Computed values

[hybrid DFT (HSE06)] Ag2BeSiSe4 (space group I-4): complexity factor of the holes in HSE06 = 1.2, hole mass in HSE06, in the lightest direction = 0.63 mₑ, hole mass in HSE06, in the heaviest direction = 0.85 mₑ, least vertical distance from the holes' band to the next, near its edge, in HSE06 = 0.23 eV, assured complexity factor of the holes in HSE06 = 1.2, assured density-of-states mass of the holes in HSE06 = 0.82 mₑ
[hybrid DFT (HSE06)] chalcopyrite MgSiAs2 (space group I-42d): complexity factor of the holes in HSE06 = 0.9, hole mass in HSE06, in the lightest direction = 0.24 mₑ, hole mass in HSE06, in the heaviest direction = 0.52 mₑ, least vertical distance from the holes' band to the next, near its edge, in HSE06 = 0.20 eV, assured complexity factor of the holes in HSE06 = 0.9, assured density-of-states mass of the holes in HSE06 = 0.36 mₑ
[hybrid DFT (HSE06)] ordered In0.6Al0.4P (space group Imm2): complexity factor of the holes in HSE06 = 2.4, hole mass in HSE06, in the lightest direction = 0.19 mₑ, hole mass in HSE06, in the heaviest direction = 7.79 mₑ, least vertical distance from the holes' band to the next, near its edge, in HSE06 = 0.06 eV, assured complexity factor of the holes in HSE06 = 2.4, assured density-of-states mass of the holes in HSE06 = 0.75 mₑ
[hybrid DFT (HSE06)] TmAgSe2 (space group P212121) (remark: without spin-orbit coupling): complexity factor of the holes in HSE06 = 1.0, hole mass in HSE06, in the lightest direction = 0.42 mₑ, hole mass in HSE06, in the heaviest direction = 0.83 mₑ, least vertical distance from the holes' band to the next, near its edge, in HSE06 = 0.28 eV, assured complexity factor of the holes in HSE06 = 1.0, assured density-of-states mass of the holes in HSE06 = 0.56 mₑ
[hybrid DFT (HSE06)] CdBeTe2 (space group I-42d): complexity factor of the holes in HSE06 = 1.2, hole mass in HSE06, in the lightest direction = 0.45 mₑ, hole mass in HSE06, in the heaviest direction = 0.51 mₑ, least vertical distance from the holes' band to the next, near its edge, in HSE06 = 0.01 eV, assured complexity factor of the holes in HSE06 = 1.2, assured density-of-states mass of the holes in HSE06 = 0.55 mₑ
[hybrid DFT (HSE06)] BiIF2 (space group P-3m1): complexity factor of the holes in HSE06 = 1.9, hole mass in HSE06, in the lightest direction = 0.63 mₑ, hole mass in HSE06, in the heaviest direction = 11.57 mₑ, least vertical distance from the holes' band to the next, near its edge, in HSE06 = 0.40 eV, assured complexity factor of the holes in HSE06 = 1.9, assured density-of-states mass of the holes in HSE06 = 1.42 mₑ
[hybrid DFT (HSE06)] Cd2ZnTe3 (space group Cc): complexity factor of the holes in HSE06 = 1.6, hole mass in HSE06, in the lightest direction = 0.49 mₑ, hole mass in HSE06, in the heaviest direction = 0.52 mₑ, least vertical distance from the holes' band to the next, near its edge, in HSE06 = 0.01 eV, assured complexity factor of the holes in HSE06 = 1.6, assured density-of-states mass of the holes in HSE06 = 0.68 mₑ
[hybrid DFT (HSE06)] Cu2BeSnSe4 (space group I-4): complexity factor of the holes in HSE06 = 1.4, hole mass in HSE06, in the lightest direction = 0.63 mₑ, hole mass in HSE06, in the heaviest direction = 0.78 mₑ, least vertical distance from the holes' band to the next, near its edge, in HSE06 = 0.00 eV, assured complexity factor of the holes in HSE06 = 1.4, assured density-of-states mass of the holes in HSE06 = 0.92 mₑ
[hybrid DFT (HSE06)] CuGa3P2Se2 (space group P-4m2): complexity factor of the holes in HSE06 = 1.0, hole mass in HSE06, in the lightest direction = 0.61 mₑ, hole mass in HSE06, in the heaviest direction = 0.91 mₑ, least vertical distance from the holes' band to the next, near its edge, in HSE06 = 0.06 eV, assured complexity factor of the holes in HSE06 = 1.0, assured density-of-states mass of the holes in HSE06 = 0.68 mₑ
[hybrid DFT (HSE06)] ordered Mg0.4Cd0.2Zn0.4S (space group C2): complexity factor of the holes in HSE06 = 2.0, hole mass in HSE06, in the lightest direction = 1.21 mₑ, hole mass in HSE06, in the heaviest direction = 1.27 mₑ, least vertical distance from the holes' band to the next, near its edge, in HSE06 = 0.01 eV, assured complexity factor of the holes in HSE06 = 2.0, assured density-of-states mass of the holes in HSE06 = 1.98 mₑ
[hybrid DFT (HSE06)] AgGaSi3H2Br2Cl (space group C2/m): complexity factor of the holes in HSE06 = 3.2, hole mass in HSE06, in the lightest direction = 0.35 mₑ, least vertical distance from the holes' band to the next, near its edge, in HSE06 = 0.03 eV, assured complexity factor of the holes in HSE06 = 3.2, assured density-of-states mass of the holes in HSE06 = 1.21 mₑ
[hybrid DFT (HSE06)] CaMg2Te3 (space group Pnnm): complexity factor of the holes in HSE06 = 1.0, hole mass in HSE06, in the lightest direction = 0.55 mₑ, hole mass in HSE06, in the heaviest direction = 3.47 mₑ, least vertical distance from the holes' band to the next, near its edge, in HSE06 = 0.00 eV, assured complexity factor of the holes in HSE06 = 1.0, assured density-of-states mass of the holes in HSE06 = 0.87 mₑ
[hybrid DFT (HSE06)] SmAgS2 (space group Pnma) (remark: without spin-orbit coupling): complexity factor of the holes in HSE06 = 1.1, hole mass in HSE06, in the lightest direction = 0.55 mₑ, hole mass in HSE06, in the heaviest direction = 1.88 mₑ, least vertical distance from the holes' band to the next, near its edge, in HSE06 = 0.07 eV, assured complexity factor of the holes in HSE06 = 1.1, assured density-of-states mass of the holes in HSE06 = 0.89 mₑ
[hybrid DFT (HSE06)] CaMgTe2 (space group P-3m1): complexity factor of the holes in HSE06 = 1.2, hole mass in HSE06, in the lightest direction = 0.48 mₑ, hole mass in HSE06, in the heaviest direction = 0.94 mₑ, least vertical distance from the holes' band to the next, near its edge, in HSE06 = 0.04 eV, assured complexity factor of the holes in HSE06 = 1.2, assured density-of-states mass of the holes in HSE06 = 0.65 mₑ
[hybrid DFT (HSE06)] CdGeN2 (space group I-42d): complexity factor of the holes in HSE06 = 1.7, hole mass in HSE06, in the lightest direction = 0.93 mₑ, hole mass in HSE06, in the heaviest direction = 1.22 mₑ, least vertical distance from the holes' band to the next, near its edge, in HSE06 = 0.20 eV, assured complexity factor of the holes in HSE06 = 1.0, assured density-of-states mass of the holes in HSE06 = 0.81 mₑ
[hybrid DFT (HSE06)] MgCdBe2Te4 (space group I-42m): complexity factor of the holes in HSE06 = 0.8, hole mass in HSE06, in the lightest direction = 0.35 mₑ, hole mass in HSE06, in the heaviest direction = 0.68 mₑ, least vertical distance from the holes' band to the next, near its edge, in HSE06 = 0.18 eV, assured complexity factor of the holes in HSE06 = 0.8, assured density-of-states mass of the holes in HSE06 = 0.37 mₑ